crystal	system	method	remark	result
bilayer of H-MoSTe (S-Mo-Te from the bottom) on H-MoSTe (Te-Mo-S from the bottom) sliding from AbA BaB to AbA CbC stacking	site letters run upward through the stack, cations lowercase and anions uppercase	LDA	not checked against measurements; rough, as the gap is nearly or fully closed; the LDA lacks long-range dispersion	interlayer binding energy (in AbA CbC stacking) 14.33 meV/Å²
SnSSe (Se-Sn-S from the bottom) on ZrS2 bilayer sliding from AbC AcB to AbC BaC stacking	stacking sequence read from the bottom up, capital letters denote anions, lattice-matched by strain	optB86b-vdW	not checked against measurements; sensitive to the choice of valence shells	layer–layer binding energy per unit area, AbC AcB stacked 21.26 meV/Å²; Eb for sliding out of AbC AcB stacking 21.65 meV per unit cell; interlayer sliding barrier per area (AbC AcB start) 1.826 meV/Å²; Eb for sliding out of AbC BaC stacking 5.54 meV per unit cell; τ_max for interlayer sliding out of AbC AcB stacking 367 MPa
1L-HfS2 on polar 1L-Ga2S3 (α-In2Se3 type)	1×1 HfS2 on the octahedral side of a 1×1 polar layer, the latter strained to match with its dipole pointing away from the interface	rev-vdW-DF2	not checked against measurements; this method probably binds layers somewhat too strongly	interlayer binding energy 18.42 meV/Å²
monolayer H-WTe2 on a polar monolayer of CuInP2S6	√3×√3 on 1×1 cells, rotated by 30°, the polar layer strained to fit, the polar layer's dipole towards H-WTe2, which lies on its side with the Cu	rev-vdW-DF2	not checked against measurements; sensitive to the choice of valence shells	interlayer binding energy 21.35 meV/Å²; interlayer distance between facing atomic planes 3.290 angstrom
a bilayer of α-In2Se3-type Al2Se3 (fourfold side down) on α-In2Se3-type Al2Se3 (fourfold side up) sliding from AcBbA BcCaB to AcBbA CaAbC stacking	sites lettered from the bottom, anions in capitals	rev-vdW-DF2	not checked against measurements; sensitive to the choice of valence shells	interlayer binding energy 16.33 meV/Å²; maximum interfacial shear stress between the sliding layers 264 MPa
4-layer InSe with AbbA BccB CaaC BccB stacking	site letters run upward through the stack, cations lowercase and anions uppercase	optB86b-vdW	not checked against measurements; sensitive to the choice of valence shells	interlayer binding energy per interface 18.84 meV/Å²
HfSSe (Se-Hf-S from the bottom) on HfSe2 bilayer sliding from AbC AcB to AbC BaC stacking	stacking sequence read from the bottom up, capital letters denote anions, lattice-matched by strain	r²SCAN+rVV10	not checked against measurements	layer–layer binding energy per unit area, AbC AcB stacked 16.67 meV/Å²; Eb for sliding out of AbC AcB stacking 13.69 meV per unit cell; interlayer sliding barrier per area (AbC AcB start) 1.145 meV/Å²; Eb for sliding out of AbC BaC stacking 12.11 meV per unit cell; τ_max for interlayer sliding out of AbC AcB stacking 264 MPa
0°-aligned PtS2-on-HfS2 heterobilayer shifting laterally from AbC AbC to AbC BcA registry	stacking sequence read from the bottom up, capital letters denote anions, lattice-matched by strain	optB86b-vdW	not checked against measurements; this method probably binds layers somewhat too strongly	E_bind in the AbC AbC stacking 23.16 meV/Å²; sliding barrier out of AbC AbC stacking 33.84 meV per unit cell; energy barrier per unit area for interlayer sliding away from AbC AbC stacking 3.055 meV/Å²; ΔE_slide out of AbC BcA stacking 6.08 meV per unit cell
5-layer stack of BN in Ab Bc Cb Bc Ab stacking	site letters run upward through the stack, cations lowercase and anions uppercase	rev-vdW-DF2	not checked against measurements; this method probably binds layers somewhat too strongly	interlayer binding energy per interface 21.21 meV/Å²
an antiparallel bilayer of GaSe-type AlS on GaS sliding from AbbA BaaB to AbbA CbbC stacking	sites lettered from the bottom, anions in capitals, strained to a common lattice	rev-vdW-DF2	not checked against measurements; this method probably binds layers somewhat too strongly	interlayer binding energy (in AbbA BaaB stacking) 16.16 meV/Å²; E_barrier for interlayer sliding out of AbbA BaaB stacking 12.84 meV per unit cell; sliding barrier per area (out of AbbA BaaB stacking) 1.154 meV/Å²; interlayer slip barrier out of AbbA CbbC stacking 12.00 meV per unit cell
3-layer stack of MoSi2N4 in AbBcBbA BcCaCcB CbBaBbC stacking	site letters run upward through the stack, cations lowercase and anions uppercase	optB86b-vdW	not checked against measurements; this method probably binds layers somewhat too strongly	interlayer binding energy per interface 28.12 meV/Å²
1L-PtSe2 on polar 1L-In2Te3 (α-In2Se3 type)	cells: 2×2 on √3×√3, twist: 30°, polar layer: strained to match, dipole toward PtSe2, fourfold side at the interface	optB86b-vdW	not checked against measurements; sensitive to the choice of valence shells	interlayer binding energy 16.83 meV/Å²; interlayer distance between facing atomic planes 3.420 angstrom
a stack of MoSe2, WSe2 and MoSe2 (bottom to top) in AbA BcB CbC stacking	sites lettered from the bottom, anions in capitals, strained to a common lattice	rev-vdW-DF2	not checked against measurements; sensitive to the choice of valence shells	interlayer binding energy per interface 22.67 meV/Å²
stack of α-In2Se3 (fourfold side up), α-In2Se3 (fourfold side down) and α-In2Se3 (fourfold side down) (bottom to top) in AcBbA CbBaC AbBcA stacking	site letters run upward through the stack, cations lowercase and anions uppercase	rev-vdW-DF2	not checked against measurements; rough, as the gap is nearly or fully closed; sensitive to the choice of valence shells	interlayer binding energy per interface 16.73 meV/Å²
stack of 5 MoS2 monolayers in AbA CaC AcA BaB AbA order	site letters run upward through the stack, cations lowercase and anions uppercase	rev-vdW-DF2	not checked against measurements; this method probably binds layers somewhat too strongly	interlayer binding energy per interface 22.71 meV/Å²
parallel bilayer of WS2 on MoS2 sliding from AbA BcB to AbA CaC stacking	stacking sequence read from the bottom up, capital letters denote anions, lattice-matched by strain	optB86b-vdW	not checked against measurements; this method probably binds layers somewhat too strongly	interlayer Eb (AbA CaC) 24.95 meV/Å²; barrier to in-plane interlayer translation out of AbA CaC stacking 15.44 meV per unit cell; sliding energy barrier per unit area from AbA CaC stacking 1.780 meV/Å²; interlayer sliding barrier, starting from the AbA BcB stacking 14.53 meV per unit cell
bilayer of H-WSTe (S-W-Te from the bottom) sliding from AbA BcB to AbA CaC stacking	site letters run upward through the stack, cations lowercase and anions uppercase	rev-vdW-DF2	not checked against measurements; rough, as the gap is nearly or fully closed; sensitive to the choice of valence shells	interlayer binding energy (in AbA BcB stacking) 24.29 meV/Å²; interlayer sliding barrier, starting from the AbA BcB stacking 27.19 meV per unit cell; sliding barrier per area (out of AbA BcB stacking) 2.804 meV/Å²; barrier to in-plane interlayer translation out of AbA CaC stacking 9.34 meV per unit cell; peak interlayer shear stress (out of AbA BcB stacking) 656 MPa
4-layer stack of H-MoTe2 in AbA BcB CbC BcB stacking	site letters run upward through the stack, cations lowercase and anions uppercase	rev-vdW-DF2	not checked against measurements; sensitive to the choice of valence shells	interlayer binding energy per interface 23.64 meV/Å²
parallel bilayer of CdI2-type PbBr2 sliding from AbC AbC to AbC BcA stacking	site letters run upward through the stack, cations lowercase and anions uppercase	optB86b-vdW	not checked against measurements; sensitive to the choice of valence shells	E_bind in the AbC AbC stacking 13.95 meV/Å²; sliding barrier out of AbC AbC stacking 21.34 meV per unit cell; energy barrier per unit area for interlayer sliding away from AbC AbC stacking 1.301 meV/Å²; ΔE_slide out of AbC BcA stacking 19.82 meV per unit cell; peak shear stress τ_max, sliding from the AbC AbC stacking 266 MPa
monolayer HfSe2 on a polar monolayer of CuInP2Se6	√3×√3 on 1×1 cells, rotated by 30°, the polar layer strained to fit, the polar layer's dipole away from HfSe2, which lies on its side without the Cu	rev-vdW-DF2	not checked against measurements; sensitive to the choice of valence shells	interlayer binding energy 18.94 meV/Å²; interlayer distance between facing atomic planes 3.090 angstrom
stack of α-In2Se3-type Ga2Se3 (fourfold side down), α-In2Se3-type Ga2Se3 (fourfold side up) and α-In2Se3-type Ga2Se3 (fourfold side up) (bottom to top) in AbBcA BaCcB CbAaC stacking	site letters run upward through the stack, cations lowercase and anions uppercase	optB86b-vdW	not checked against measurements; rough, as the gap is nearly or fully closed; sensitive to the choice of valence shells	interlayer binding energy per interface 19.97 meV/Å²
bilayer of α-In2Se3-type In2Te3 (fourfold side down) sliding from AbBcA BaAcB to AbBcA CbBaC stacking	site letters run upward through the stack, cations lowercase and anions uppercase	LDA	not checked against measurements; rough, as the gap is nearly or fully closed; a layer's own planes slip at some shifts, so it may keep its form only by symmetry; the LDA lacks long-range dispersion	interlayer binding energy (in AbBcA CbBaC stacking) 12.98 meV/Å²
Ga2Te3 bilayer (α-In2Se3 type) with the upper layer fourfold side down on the lower layer fourfold side up, sliding from AcBbA BcCaB to AcBbA CaAbC	site letters run upward through the stack, cations lowercase and anions uppercase	LDA	not checked against measurements; rough, as the gap is nearly or fully closed; a layer's own planes slip at some shifts, so it may keep its form only by symmetry; the LDA lacks long-range dispersion	interlayer binding energy 10.76 meV/Å²
6-layer WSe2 slab with layer registry AbA BcB CaC AbA BcB AbA, anions in capitals	site letters run upward through the stack, cations lowercase and anions uppercase	optB86b-vdW	not checked against measurements; sensitive to the choice of valence shells	interlayer binding energy per interface 24.85 meV/Å²